First-principles data

Au2Os2Th5 (space group No. 64)
functional: DFT-r2SCAN
quadrupole coupling size (Au): 151 MHz
highest NQR line (Au): 86.8 MHz

IrTa4 (space group No. 87)
functional: DFT-r2SCAN
quadrupole coupling size (Ir): 435 MHz
highest NQR line (Ir): 218 MHz

Cl6LiOs (space group No. 12)
functional: r2SCAN+rVV10
quadrupole coupling size (Os): 117 MHz
highest NQR line (Os): 59.7 MHz

LaAuTe2 (space group Pbcm)
functional: r2SCAN+rVV10
quadrupole coupling size (Au): 497 MHz
highest NQR line (Au): 254 MHz

AlCaLa2 (space group No. 123)
functional: DFT-r2SCAN
quadrupole coupling size (La): 31.5 MHz
highest NQR line (La): 6.59 MHz
field gradient's asymmetry (Al): 0.04

AuCaZn11 (space group No. 12)
functional: DFT-r2SCAN
quadrupole coupling size (Au): 38.3 MHz
highest NQR line (Au): 19.6 MHz

GeIrNi (space group No. 62)
functional: DFT-r2SCAN
quadrupole coupling size (Ir): 161 MHz
highest NQR line (Ir): 80.7 MHz

C6Mn2N6Os (space group No. 162)
functional: DFT-r2SCAN
quadrupole coupling size (Os): 192 MHz
highest NQR line (Os): 95.9 MHz
field gradient Vzz (C): -6.89 ×10²¹ V/m²
field gradient's asymmetry (C): 0.15

IrPd6Ta2 (space group No. 12)
functional: DFT-r2SCAN
quadrupole coupling size (Ir): 335 MHz
highest NQR line (Ir): 171 MHz

La2MnPt9 (space group No. 123)
functional: DFT-r2SCAN
quadrupole coupling size (Mn): 2.72 MHz
highest NQR line (Mn): 0.803 MHz

K2IrOs3O12 (space group C2)
functional: DFT-r2SCAN
quadrupole coupling size (Ir): 278 MHz
highest NQR line (Ir): 139 MHz

F8HgLiPd2 (space group No. 12)
functional: DFT-r2SCAN
quadrupole coupling size (Hg): 149 MHz
highest NQR line (Hg): 76.7 MHz